Simulation summary

Crystal  Symmetry  System  Theory  Remark  Result  measured
CuAu-I Al0.5In0.5As  -  gallium replacing indium (GaIn), substituted fraction x = 1/8  optB88-vdW  doubtful: it includes the strain energy of another functional's geometry  ΔE_sub -0.22 eV  -
CaBe2Ge2  No. 129  (100) slab, 7.9 Å thick film  WC  doubtful: it includes the strain energy of another functional's geometry  surface energy per unit area 1.01 J m⁻²  -
ScAg2Al  No. 225  (110) slab, 6.9 Å thick film  PBEsol  -  ⟨dNN⟩ 2.774 Å; film thickness measured between the outermost atomic centers 4.806 Å; minimum interatomic distance 2.736 Å  -
Ca2SnO4  No. 55  (010) slab, 9.7 Å thick film  rigid-ion Morse (force field)  -  surface energy per unit area 1.49 J m⁻²  -
TiNb2MoN4  No. 10  neutral vacancy on the molybdenum sublattice (VMo), supercell size: 32 atoms  PBEsol  -  average outward relaxation of the first-neighbor shell around the defect 0.077 Å; maximum host-atom displacement Δr_max 0.153 Å  -
ordered Sc0.5Al0.5N  No. 8  lead replacing aluminum (PbAl) (site 3 of 3), substituted fraction x = 1/9  PBEsol  -  theoretical largest gap near EF 0.934 eV; theoretical ε(lowest unoccupied) − ε(highest occupied) 0.000 eV  -
rutile GeO2  P42/mnm  (100) surface, 6.6 Å film  revPBE+D3(BJ)  doubtful: it includes the strain energy of another functional's geometry  surface energy per unit area 1.26 J m⁻²  -
wurtzite ZnS  P63mc  (11-20) surface, 3.8 Å film  HSE06  -  theoretical minimum direct band gap 4.319 eV  bulk ZnS (2H, P63mc): band gap 3.91 eV (2 K, gap at Gamma)